Simulation summary

AlN (0001) face bearing NH₃ on one in four first-layer Al atoms and NH₂ on all the others, once it has adsorbed 4.0 HF/nm², 1.00 nm² cell
functional: r²SCAN+rVV10
remark: from a provisional projection; the polar slab has an unscreened field
mean H-N ICOHP (added H bonded to 1 N): -8.79 eV
mean H-N bond order ICOBI (added H bonded to 1 N): 0.86

C-covered Rh(211) surface (atomic C adlayer), 1.07 nm² cell
functional: optB88-vdW//rev-vdW-DF2
remark: the surface itself rearranges
mean formation energy per adsorbate (5.6 per nm², against CH4(g) and H2(g)): 1.41 eV
mean formation energy per adsorbate (7.5 per nm², against CH4(g) and H2(g)): 1.48 eV
mean formation energy per adsorbate (9.4 per nm², against CH4(g) and H2(g)): 1.52 eV
mean formation energy per adsorbate (11.2 per nm², against CH4(g) and H2(g)): 1.62 eV
mean formation energy per adsorbate (13.1 per nm², against CH4(g) and H2(g)): 1.81 eV

clean (111) facet of Cu, dichlorobis(cyclopentadienyl)hafnium adsorbed on a full inhibitor layer of butanethiol (bound by BuSH → C4H9S* + ½ H2; 6.1 per nm²), less one molecule per cell,, 1.48 nm² cell, gas at 10 Pa
functional: transition-state theory on r²SCAN+rVV10
remark: not checked against measurements; with estimated vibrations
log10 of the equilibrium fractional coverage by the intact molecule, ignoring reactions (250 °C): -8.6

polar orthorhombic (Pca21) HfO2, clamped to the polar phase's (001) plane at +3% biaxial strain, in its own lowest orientation
functional: DFT-PBEsol
remark: not checked against measurements
energy relative to the polar Pca21 film: -20.8 meV per formula unit

electron-induced loss of a singly charged oxygen cation from gas-phase Ru(O)H₂ leaving neutral RuH₂ and 2 free electrons
functional: ωB97M-V//ωB97X-D3(BJ)
remark: not checked against measurements
thermochemical threshold energy at 0 K: 18.62 eV

gaseous MnI(CO)3⁺, sextet, cation of: tricarbonyliodomanganese
functional: ωB97X-D3(BJ)
Mn-I distance: 2.473 Å
Mn-C distance (center to ligand): 2.294 Å
smallest C-Mn-C angle: 108 degrees
largest C-Mn-C angle: 109 degrees
smallest C-Mn-I angle: 110 degrees
largest C-Mn-I angle: 111 degrees

bare α-quartz SiO2(0001), closed by siloxane bridges, band of the skeletal bend at N bonded to two C and Hf (mixed with the skeletal bend at Hf bonded to three N and O; 3 modes per cell) at the reacting site after the step Hf(NEtMe)4 → Hf(NEtMe)3* + NEtMe*, 1.4 nm² cell
functional: r²SCAN+rVV10
remark: the product may have lower forms
share of the named motion in the band: 43 %

decomposition step of surface-bound cyclic C(CHCH₂)CHCHCHCHCH to cyclic C(CHCH)CHCHCHCHCH plus adsorbed H on Mo(111)
functional: rev-vdW-DF2
remark: this method missed its lab check
activation barrier from the adsorbed reactant: 0.79 eV
energy of the transition state relative to the gas-phase reactant: -2.37 eV

gas-phase reaction Se(NEtMe)2 + NH3 → Se(NH2)(NEtMe) + HNEtMe
functional: r²SCAN-D4//PBE0-D3(BJ)
remark: not checked against measurements
reaction enthalpy at 298 K: 13.7 kJ/mol

aqueous-phase complex formation equilibrium [Al(H₂O)₆]³⁺ + C₇H₅O₂⁻ ⇄ [Al(C₇H₅O₂)(H₂O)₅]²⁺ + H₂O, ligand, in any protonation state: benzoate
functional: r²SCAN-D4/SMD//B3LYP-D4 with no outer waters
remark: the same calculation in ωB97M-V/SMD missed its lab check; the method's mean absolute error on like measurements is 8.8 log units
log10 of the binding constant at 25 °C: 13.7

B19 AuCd (#51), r2SCAN structure, axes b < a < c
functional: r²SCAN+SOC
ballistic conductance per area (across the (111) plane): 0.785 ×10¹⁵ S/m²

wurtzite OZn, germanium replacing zinc (GeZn), charge +2, no free-carrier scattering, averaged over directions
functional: HSE06 (partly with r²SCAN force constants) + T-matrix and Boltzmann transport
remark: the same calculation in r2SCAN missed its lab check on dopants that give free carriers; the defect's scattering is probably a little low
lattice thermal conductivity at 300 K (1e17 defects/cm³): 54.1 W/(m K)
lattice thermal conductivity at 300 K (1e18 defects/cm³): 54.0 W/(m K)
lattice thermal conductivity at 300 K (1e19 defects/cm³): 52.3 W/(m K)
lattice thermal conductivity at 300 K (1e20 defects/cm³): 41.9 W/(m K)
lattice thermal conductivity at 300 K (1e21 defects/cm³): 21.0 W/(m K)

amorphous Al₂O₃ surface with an OH density of 7.2 nm⁻², dimethylbis(methylcyclopentadienyl)hafnium adsorbed, 2.22 nm² cell
functional: r²SCAN+rVV10
remark: not checked against measurements; includes a surface proton's move; one patch of a glass that a learned potential made; the slab has a lower form
molecular adsorption energy (negative if bound): -1.06 eV

Si(110) surface with all other sites capped by H, band of the scissor of SiH2 bonded to two Si (one mode per cell) at the reacting site before the step Si2H5* → SiH* + SiH4(g) (at two bonded surface atoms (Si-Si2H5 and Si-H)), 1.3 nm² cell
functional: DFT-PBEsol
harmonic wavenumber: 856 cm-1

zircon-type HfO₄Si, phosphorus replacing silicon (PSi), charge -2, spin 1/2, about C1 symmetry, nucleus: Hf with 8 O at 2.03 to 2.29 Å, 3.47 Å from the atom with the most spin
functional: hybrid DFT (HSE06)
remark: this charge is never the stable one
net spin on the atom (in its Voronoi cell): 0.004 electrons
net d spin on the atom (in its PAW sphere): 0.005 electrons

B-doped wurtzite AlN with B on 4.17% of cation sites, (0001) film at +3% biaxial strain, one quasi-random Al46B2N48 cell
functional: DFT (LDA)
remark: not checked against measurements
static permittivity perpendicular to c (at fixed strain): 8.91
static permittivity along c (at fixed strain): 10.39

V_O in a-In-Ga-Zn-O (In:Ga:Zn = 3:1:2), 168-atom sample no. 3, Fermi level at the conduction band minimum, against ½O2
functional: HSE06 (relaxed in HSE06)
remark: a learned potential made the glass; not checked against measurements; corrected for the glass's own relaxation
lowest formation energy plus long-range migration barrier (charge +2): 3.33 eV

B₂Co₂Y (#139), (100) top surface, current in that plane and perpendicular to [010], single crystal with fully diffuse surfaces
functional: r²SCAN + a Boltzmann size-effect model
remark: not checked against measurements; its bulk resistivity comes from a calculation that missed its lab check
square-wire resistivity at 295 K (5 nm wide): 27.8 μΩ cm
square-wire resistivity at 295 K (10 nm wide): 18.9 μΩ cm
square-wire resistivity at 295 K (20 nm wide): 14.1 μΩ cm

zinc-blende BP (F-43m), Zr on B's site
functional: G0W0 from r²SCAN + r²SCAN relaxation energies
remark: less sure for a partly filled d or f shell; not converged with the cell's size; not checked against measurements
transition level above valence band (+1/0): 1.78 eV

the Si-terminated fluorite CoSi2(111) / 11.4 N atoms per nm² / Si-terminated fluorite CoSi2(111) junction, listed from the bottom up, close-packed rows parallel, the two leads twinned
functional: PBEsol + Landauer transport
remark: the same calculation in r2SCAN missed its lab check on sharp joins of pure metals; an idealized interface; a lower structure may exist
specific resistance: 8.54 fΩ m²
mean electron reflection probability: 87.7 %
Landauer conductance per area: 0.1027 ×10¹⁵ S/m²

orthorhombic N₅Ta₃, hydrogen replacing nitrogen (HN), on the 8f site with 3 Ta neighbours at a mean 2.01 Å
functional: DFT (r2SCAN)
Bader charge of the H atom (defect charge +2): -0.59 e

dissociation step *CH₃C(C)CC(CH)CH₃ → *CH₃C(C)CCCH₃ + *CH on the (101̄1) facet of Ru
functional: RPBE//rev-vdW-DF2
remark: not checked against measurements
reaction energy (each species adsorbed separately): -0.77 eV

the gas-phase dissociative electron attachment e⁻ + Ta(NtBu)(NH2)3 → Ta(NtBu)(NH2)2⁻ + NH2
functional: B2GP-PLYP-D3(BJ)//ωB97X-D3(BJ)
remark: not checked against measurements
thermochemical threshold energy at 0 K: 3.87 eV

a-SiCN:H with 39 at.% H (modeled as Si₃₆N₂₂C₂₈H₅₄), one He atom, at one cell's bottleneck, in a ring of 13 Si, 10 C and 3 N atoms, centred 1.98 Å from the nearest atom of the undisturbed glass, closest contact He to H 2.04 Å
functional: r²SCAN+rVV10
remark: not checked against measurements; the glass is a bond-switching model
barrier to permeation (highest point of the easiest path through the glass, relative to the free gas): 0.14 eV
barrier to diffusion (highest point of the easiest path through the glass, relative to the lowest site): 0.17 eV
zero-point correction to the barrier to permeation: 0.03 eV

gas-phase dissociation SiCpMe3⁺ → SiCpMe2 + CH3⁺
functional: ωB97M-V//ωB97X-D3(BJ)
remark: not checked against measurements
dissociation energy at 0 K: 6.02 eV

substitutional Sb at the Al site 2.2 Å below the Al/Rh-terminated RhAl(110) surface
functional: rev-vdW-DF2
remark: this method missed its lab check on pure metals
substitution energy (Sb taken from gaseous SbH3 minus 3/2 H2, Al returned to solid Al): 0.80 eV
segregation energy (from the like site 4.3 Å deep, negative if this site is favored): -0.54 eV

the gas-phase dissociation SiHMe2Cl → SiHMeCl + CH3
functional: ωB97M-V//ωB97X-D3(BJ)
remark: not checked against measurements
bond dissociation energy at 0 K: 4.00 eV

(101̄0) surface of GaN with one OH bonded to each outermost gallium atom and one H to each outermost nitrogen atom, etch step *Ga + *OH + HI(g) → *Ga-I + H2O(g) (HI turning OH into H2O), 0.99 nm² cell
functional: HSE06-D3(BJ)//r²SCAN+rVV10
theoretical gap of the thin slab with its surface states (before the step): 3.84 eV
highest occupied level of the slab (before the step, relative to vacuum): -7.14 eV
lowest unoccupied level of the slab (before the step, relative to vacuum): -3.30 eV
theoretical gap of the thin slab with its surface states (after the step, with any gaseous product gone): 3.85 eV
highest occupied level of the slab (after the step, with any gaseous product gone, relative to vacuum): -7.37 eV
lowest unoccupied level of the slab (after the step, with any gaseous product gone, relative to vacuum): -3.53 eV

AlN in the flat-layer P6_3/mmc-type hexagonal structure (planarity imposed), 33.3% of cation sites occupied by Gd, stress-free, one quasi-random Al32Gd16N48 cell
functional: DFT (r2SCAN)
remark: not checked against measurements
lattice constant a: 3.530 Å
lattice constant c: 4.696 Å

gas-phase ZnCl₂ + Al(C₂H₅)₃ ligand-exchange product complex before dissociation into Zn(C₂H₅)Cl and Al(C₂H₅)₂Cl, singlet
functional: ωB97X-D3(BJ)
Zn-Cl distance (bond that the reaction breaks): 2.35 Å
Zn-Cl Mayer bond order (bond that the reaction breaks): 0.53
Al-C distance (bond that the reaction breaks): 4.96 Å
Al-C Mayer bond order (bond that the reaction breaks): 0.00
Zn-C distance (bond that the reaction forms): 1.95 Å
Zn-C Mayer bond order (bond that the reaction forms): 1.06

Si4O5N2 on Si(001), Si dangling bond (backed by three Si, a model of the Pb1 centre) with added F near the interface, 1.1 Å into the Si from interface 2
functional: HISS
remark: one site in one model; the site was built around H, so may be tight; a lower structure may be missing; not checked against measurements
passivation reaction energy (negative if exothermic) exchanging atoms with F2 molecules (Fermi level at mid-gap of Si): -4.79 eV
passivation reaction energy (negative if exothermic) from HF, releasing 1/2 H2 (Fermi level at mid-gap of Si): -1.74 eV

gas-phase dissociative ionization e⁻ + HfCl(OMe) → Hf(OMe)⁺ + Cl + 2 e⁻
functional: CCSD(T)//ωB97X-D3(BJ)
remark: not checked against measurements; the spin-orbit correction may lower a closed shell slightly too much; spin-contaminated
thermochemical threshold energy at 0 K: 11.38 eV